| Crystal | Symmetry | Case | Theory | Work of adhesion to Fe(001) from a machine-learning potential (structure relaxed with the potential, not with DFT) [J/m2] |
|---|---|---|---|---|
| tetragonal manganese indium nitride (Mn7InN2) | P4/mmm | partner: Fe(001), face: (0 0 1) | a learned potential, on a structure that it relaxed and DFT didn't | 3.50 |